According to WC, ScAgZnAl (space group F-43m) (on the lattice of ScCuZnAl) has a density of states within about 0.2 eV of the Fermi level of 0.285 states/eV per atom and a mean Fermi velocity of 8.099 10⁵ m/s.
According to rVV10, Mo3VTe8 (space group Pmm2) has a lowest optical phonon at the zone centre (negative if imaginary) of 23.13 cm⁻¹.